- GaAs (space group F-43m) doped with 3.4×10²⁰ cm⁻³ Sn occupying 1.56% of the As sublattice, non-SOC calculation, ordered array of neutral impurities, host at its undoped r2SCAN lattice constants: LAK on r2SCAN geometries (remark: not checked against measurements; its carriers are neither clearly free nor bound) energy of the L valley above the CBM (undoped) 0.271 eV, doping-induced shift of the L valley relative to the conduction band edge -0.006 eV
- bare TiN(100), reaction H2O → OH* + H* (dissociative adsorption), 1.16 nm² cell: transition-state theory on r2SCAN+rVV10 (remark: this method missed its lab check on barriers; its electronic state is in doubt) decadic logarithm of the rate per available site in 1/s, from the gas phase over the barrier, at 1 Torr and 400 °C 4.9, log10[k(100 °C)/s⁻¹], starting from the adsorbed state 8.4, log10[k(200 °C)/s⁻¹], starting from the adsorbed state 9.1, log10[k(300 °C)/s⁻¹], starting from the adsorbed state 9.6, log10[k(400 °C)/s⁻¹], starting from the adsorbed state 10.0
- Si vacancy with 3 N in place of 3 C beside it near the interface of nitrided SiO2 on the polar faces of 4H-SiC, 3.2 Å deep on the 4H-SiC side of interface 1, nitrided SiO2/Si-face 4H-SiC(0001): HSE (remark: one site in one model; the defect moves or rebonds away from this site; its rebonding leaves an atom further out short of a bond; not checked against measurements) passivation reaction energy (negative if exothermic) exchanging atoms with N2 molecules and graphite (Fermi level at mid-gap of 4H-SiC) -8.76 eV
- indium phosphide (InP) in No. 186, wurtzite: r²SCAN Bader atomic charge on In, site with 4 P neighbours 0.97 e, Bader atomic charge on P, site with 4 In neighbours -0.97 e
- amorphous indium-zinc oxide (1:2 In:Zn), O atom (bonded to 1 In and 3 Zn; 3.54 Å from the defect) at an O vacancy (charge +2; the missing O was bonded to 4 Zn; nearest metals Zn at 2.0 Å, Zn at 2.1 Å, Zn at 2.3 Å, Zn at 2.5 Å and Zn at 3.5 Å): r²SCAN (remark: not checked against measurements; a learned potential made the glass; includes a lasting rearrangement of the glass; without the cell's charged background, about 0.2 eV higher per unit of positive charge; with the core hole its sign may differ) O 1s BE shift (initial state only) vs. mean O BE of the defect-free film 0.17 eV, ΔEB(O 1s, initial state) with respect to the same site in the defect-free cell -0.04 eV
- zinc selenide (ZnSe), In substitutional on Zn (In_Zn), net charge +1 e: r²SCAN direction-independent on-site spring constant k of indium 9.3 eV/Å²
- amorphous-phase InGaZnO4, reaction In-O + NH3 → In-NH2 + H-O of one molecule with one In-O bond, on average for 3 bonds taken as representative: r2SCAN on r2SCAN+rVV10 geometries (remark: barely checked against measurements; a learned potential made the glass; probably about 0.2 eV too low, to judge by coupled cluster on molecules; the search is unsure in glasses with a metal; at some sites the attacked bond doesn't fully break) TS energy (relative to the isolated molecule and bare glass) 2.42 eV
- ordered In0.125Al0.875N in No. 8, Ba substitutional on In (Ba_In), atomically ordered alloy: DD-RSH-CAM nearest-neighbour Ba–N distance, charge state +3 2.43 Å, magnitude of the Ba displacement from its lattice site for defect charge +3 0.77 Å, nearest-neighbour Ba–N distance, charge state +1 2.34 Å, magnitude of the Ba displacement from its lattice site for defect charge +1 0.20 Å, nearest-neighbour Ba–N distance, charge state 0 2.33 Å, magnitude of the Ba displacement from its lattice site for defect charge 0 0.22 Å
- dangling bond on a silicon atom with two nitrogen and one oxygen nearest neighbors, in the vicinity of the Si4O5N2/Si(001) interface, 1.9 Å into the amorphous Si4O5N2 from interface 1, total charge 0, reaction: Si-Cl + H2O → Si-OH + HCl: HSE (remark: one path at one site in one model; more than one step, with one saddle converged; not checked against measurements) E(TS) w.r.t. isolated passivated site (q = 0) + gas-phase H2O 1.62 eV
- intermediate in the aqueous oxidation of the Ge-Ge bond of Ge(GeH3)(OH)F-GeH3 (a cluster model of germanium) by peracetic acid, 3 further explicit waters, etchant at 1 mol/L, multistep oxidation; at this point: adduct: B3LYP-D4/C-PCM length of the Ge–Ge bond to the leaving group 2.448 Å
- reaction SiH2Cl2* → SiH2Cl* + Cl* on Si-terminated IrSi(011) (axes b < a < c) precovered with 4.4 PF3 per nm², supercell area of 1.57 nm²: harmonic transition-state theory on rev-vdW-DF2 (remark: this method missed its lab check on clean surfaces' barriers) log10 kf(200 °C) in s⁻¹ 1.4, log10 kf(300 °C) in s⁻¹ 3.1, log10 kf(400 °C) in s⁻¹ 4.2, log10 of the backward rate constant in site⁻¹ s⁻¹ at 300 °C and unit coverages -0.2, base-10 logarithm of the reaction probability per incident gas molecule at 300 °C, if not blocked by the layer -10.3
- aluminum nitride (AlN), Ti-H pair (Ti_Al–H_i), charge -2, spin 1, about Cs symmetry, nucleus: Al with 4 N at 1.80 to 1.91 Å, 3.15 Å from the atom with the most spin, mean of 2 alike: DD-PBE0 on HSE06 geometries (remark: the isotropic part lacks core polarization) isotropic component of the aluminum-27 hyperfine interaction 13.6 MHz, axial part b of the aluminum-27 hyperfine interaction (A∥ = A_iso + 2b) 0.77 MHz
- amorphous gallium-zinc oxide (1:2 Ga:Zn), O atom (neighbours Ga at 1.83 Å (which has 4 O), Zn at 1.91 Å (4 O), Zn at 1.91 Å (4 O)), defect-free melt-quenched model 7, after rearrangement to a lower-energy configuration, 1 eV broadening, energies calibrated against the measured peak of ZnO: r2SCAN with a full core hole (remark: such values missed their lab check; a learned potential made the glass) leading-edge position of the O K-edge XAS at σ_abs = 0.25 Mb 532.25 eV, centre of gravity of the oxygen K-edge X-ray absorption spectrum over 528–548 eV 538.82 eV, photon energy of the 1st of 5 absorption maxima at the oxygen K edge 533.9 eV, hν at the 2nd of 5 O K-edge absorption maxima 535.3 eV, O K-edge absorption peak energy (3rd of 5 peaks) 536.7 eV, energy position of peak 4 of 5 in the O K-edge X-ray absorption near-edge structure 539.6 eV
- lone W adatom on the Ga-alloyed Cu(111) surface, with Ga in 25% of top-layer sites: RPBE (remark: the same calculation in r2SCAN+rVV10 missed its lab check on metal adatoms; functionals disagree on its spin; the added element's arrangement is assumed) energy of adsorption from the free atom (negative for stable adsorption) -2.673 eV
- splitting of chemisorbed HCO into adsorbed CO and a hydrogen adatom on Al-terminated Ni2Al3(10-11): harmonic transition-state theory on rev-vdW-DF2 (remark: this method missed its lab check on barriers; a much lower path may exist) log10 kf(200 °C) in s⁻¹ -2.5, log10 kf(300 °C) in s⁻¹ 0.5, log10 kf(400 °C) in s⁻¹ 2.7, log10 of the backward rate constant in site⁻¹ s⁻¹ at 300 °C and unit coverages 7.8
- monoclinic zirconium dioxide in No. 14, Mg-vacancy pair (Mg_Zr–Vac_O), charge +1, spin 1/2, on the O site with 3 Zr at a mean 2.09 Å, about C1 symmetry, nucleus: Zr with 7 O at 2.05 to 2.31 Å, 2.31 Å from the atom with the most spin: r2SCAN on HSE06 geometries (remark: this charge is never the stable one; the isotropic part lacks core polarization; in a test radical the isotropic part was over 25% off the all-electron value) axial hyperfine parameter b of ⁹¹Zr (defined by A∥ = a + 2b) -0.46 MHz
- Ti substituting for Co at the Σ11 (113)[1-10] symmetric tilt grain boundary in fluorite CoSi2, one solute atom per 0.94 nm²: r²SCAN (remark: not checked against measurements; the host has moments that may be an artifact; the fracture surfaces are metastable) free-surface segregation energy from its most stable form, off the lattice sites beside an empty Co site, in bulk CoSi2 (negative if bound) (solute left where the cleavage finds it) -1.94 eV
- Zr single atom on a free-standing 1H-MoTe2 monolayer with a single O-for-Te substitution in the top Te layer: r2SCAN+rVV10 (remark: this method missed its lab check) energy at the penetration transition state, referenced to the free atom -2.02 eV, energy of the penetration transition state referenced to bulk Zr 3.93 eV, energy relative to an adatom on the pristine sheet at the transition state for passing through 0.22 eV
- molybdenite (molybdenum disulphide) in No. 194, C-Ti pair (C_S–Ti_Mo), 2H polytype, at the measured lattice, charge 0, Cs symmetry, local vibrational mode: the highest of 3: r²SCAN kinetic energy distribution (KED) fraction for the C atom in the defect 0.89, fraction of the mode's kinetic energy on a Mo atom 1.99 Å from the defect's C atom 0.06, fraction of the mode's kinetic energy on a Mo atom 2.00 Å from the defect's C atom 0.03, polar angle θ of the displacement relative to c (defect C) 88 °
- amorphous indium gallium zinc oxide with an atomic ratio of In:Ga:Zn = 1:4:1, Zn atom (bonded to 4 O; to 5 O without the defect; 2.26 Å from the defect) at an O vacancy holding one H (charge +1; as H on metal; the missing O was bonded to 2 Ga and 1 Zn; nearest metals Ga at 1.9 Å, Ga at 1.9 Å, Zn at 2.3 Å, Zn at 3.6 Å and Zn at 3.7 Å): r²SCAN (remark: such values missed their lab check; a learned potential made the glass) electric quadrupole interaction constant C_Q(⁶⁷Zn) 23.5 MHz, quadrupole asymmetry parameter η 0.20
- silicon-doped Hf0.75Zr0.25O2, monoclinic P21/c polymorph, 3.12% cation-site doping, stress-free, Hf23Zr8SiO64 SQS supercell, one configuration: HSE (remark: not checked against measurements) shortest cell edge in the pseudocubic setting 5.121 Å, median of the three pseudocubic lattice parameters 5.151 Å, longest pseudocubic axis 5.326 Å
- amorphous gallium-zinc oxide (1:5 Ga:Zn), O atom (bonded to 1 Ga and 3 Zn; 3.68 Å from the defect) at an O vacancy holding one H (charge +1; as H on metal; the missing O was bonded to 1 Ga and 3 Zn; nearest metals Ga at 1.7 Å, Zn at 2.0 Å, Zn at 2.3 Å, Zn at 2.4 Å and Zn at 3.4 Å): r²SCAN (remark: not checked against measurements; a learned potential made the glass; without the cell's charged background, about 0.2 eV higher per unit of positive charge; with the core hole its sign may differ) O 1s BE shift (initial state only) vs. mean O BE of the defect-free film 0.53 eV, ΔEB(O 1s, initial state) with respect to the same site in the defect-free cell 0.04 eV
- reaction IrCp(CO)2* → IrCp(CO)* + CO* on Ir(111) precovered with 1.9 (Cp) per nm², supercell area of 1.61 nm²: harmonic transition-state theory on rev-vdW-DF2 (remark: this method missed its lab check on clean surfaces' barriers; an adsorbate's ring lies on the surface, and has nearly left its metal; the layer has a lower arrangement that the search missed; may be too fast, as any rise to the separated fragments isn't counted) log10 kf(200 °C) in s⁻¹ 12.5, log10 kf(300 °C) in s⁻¹ 12.8, log10 kf(400 °C) in s⁻¹ 13.0
- bare cubic TaN(100), distorted, Cl atom (in Cl2In; bonded to In, and to Ta of the surface; one of 2 alike) of reacted InCl3 (split into Cl2In (on Ta) and Cl (on Ta)), coverage 0.65 per nm²: r2SCAN+rVV10 (remark: the thin slab distorts; the surface is metastable, as it has a lower form; other products may be lower) r(Cl-In) 2.80 Å, adsorbate–surface Cl–Ta bond length 2.46 Å, height above the topmost non-hydrogen atom of the adsorbate-free surface 1.9 Å
- 4H-silicon carbide in No. 186, Mg-Ti pair (Mg_Si–Ti_Si), 4H polytype, charge -1, spin 1/2, on the quasi-cubic site of Si and the quasi-cubic site of Si, about C1 symmetry, nucleus: Si with 4 C at 1.85 to 1.89 Å, 1.85 Å from the atom with the most spin, mean of 2 alike: HSE N↑ − N↓ in the atom's Voronoi cell 0.004 electrons, s-orbital spin population in the atom's PAW sphere -0.003 electrons, atomic p spin population ρp (PAW sphere) -0.007 electrons, d-orbital spin population in the atom's PAW sphere 0.010 electrons
- gallium nitride (GaN), Al-F pair (Al_Ga–F_N), charge +1, spin 1/2, about Cs symmetry, nucleus: Al with 1 F at 1.81 Å and 3 N at 1.85 to 1.86 Å, part of the defect, 3.56 Å from the atom with the most spin: DD-PBE0 on HSE06 geometries (remark: this charge is never the stable one) ²⁷Al quadrupolar coupling constant 18.0 MHz, N↑ − N↓ in the atom's Voronoi cell 0.005 electrons
- amorphous In-Ga oxide (In:Ga = 1:2), O atom (bonded to 2 In and 2 Ga; 2.90 Å from the defect) at an O vacancy (charge 0; the missing O was bonded to 3 Ga; nearest metals Ga at 1.5 Å, Ga at 1.5 Å, Ga at 2.4 Å, Ga at 3.0 Å and Ga at 3.0 Å): r²SCAN (remark: such values missed their lab check; a learned potential made the glass) C_Q(¹⁷O) 0.98 MHz, quadrupole asymmetry parameter η 0.30
- zinc-blende ZnS in F-43m, F on S's site, in the growth that favours it most, with chemical potentials relative to the elements of -3.9 eV for F and -1.97 eV for S: r2SCAN with HSE06 band edges (remark: not checked against measurements) defect formation energy of the +1 charge state for EF at the valence band edge -0.66 eV, defect formation energy of the -1 charge state for EF at the valence band edge 4.43 eV, formation energy ΔEf with the Fermi level at the center of the bandgap 1.03 eV
- reaction MoO2F2 + (CH3)2NNH2 → MoO2(CH3N(CH3)NH)F + HF in the gas phase: ωB97X-D3(BJ) ΔS‡(298 K, 1 bar) relative to separated reactants on the singlet surface -187.8 J/(mol K), zero-point energy correction to the activation enthalpy from separated reactants (singlet pathway) -4.1 kJ/mol
- thermal ALD of Ni on Ni(111) from Ni(CH2CHCH2)Cp, then O3, doses: 10 Pa for 2 s then 100 Pa for 10 s, with 5 s purges: a mean-field microkinetic model on r2SCAN+rVV10//rev-vdW-DF2 (worse than guessing on published processes) (remark: this model missed its lab check; the growth of metal is probably false, as such processes give oxides; the model has no sink for the precursor's carbon, so any that stays limits growth; saturation is unsure, as dense layers rebuild the surface; self-limited growth) net Ni growth per cycle at 300 °C 2.8 atoms/nm², net Ni growth per cycle at 400 °C 3.0 atoms/nm²
- alpha-cristobalite SiO2 (101) surface carrying 4.9 × 10¹⁴ single silanols/cm², band of the Si-O stretch of OH bonded to Si (mixed with the bend of OH bonded to Si; motion of the slab's own bonds; 8 modes per cell) at the reacting site before the step O-H* + MoCl5 → O-MoCl4* + HCl, 1.6 nm² surface cell: rev-vdW-DF2 average length of the stretching bonds 1.644 Å
- Ru(10-10) with 4.4 F/nm² on the terrace, etch step *RuF4 + *F → RuF5(g) (the Ru is an adatom, and takes F from the terrace), 0.92 nm² supercell: r2SCAN+rVV10 (remark: not checked against measurements; its electronic state is in doubt; other bonds change too; r2SCAN+rVV10's magnetism here may be an artefact) reaction energy excluding product desorption 0.16 eV